monoclinic HfO₂ [#14], Sr_Hf-F_O pair, charge 0, spin 1/2, on the O site with 3 Hf at a mean 2.08 Å, about C1 symmetry, nucleus: Hf with 7 O at 2.02 to 2.43 Å, 2.03 Å from the atom with the most spin
functional: DD-PBE0 on HSE06 geometries
remark: this charge is never the stable one
net spin within the atom's Voronoi cell: -0.015 electrons